Simulation summary

Compound; System; Theory; Remark; Largest barrier from a minimum on the path itself [eV]
pristine W(110); "reaction PC4H11O3* → PC4H10O2* + HO* at a full inhibitor layer of butylphosphonic acid (bound by BuPO3H2 → PC4H10O3* + ½ H2; 5.4 per nm²), 1.48 nm² cell"; rev-vdW-DF2//r²SCAN+rVV10; "r2SCAN+rVV10 missed its lab check on layers' densities and losses; an unconfirmed saddle; other bonds change too"; 0.65
pristine Cu(111); "reaction CH3O3S* → CH3O2S* + O* at a full inhibitor layer of methanesulfonic acid (bound by MeSO3H → CH3SO3* + ½ H2; 5.4 per nm²), 1.48 nm² cell"; optB88-vdW//r²SCAN+rVV10; "r2SCAN+rVV10 missed its lab check on layers' densities and losses; other bonds change too"; 1.56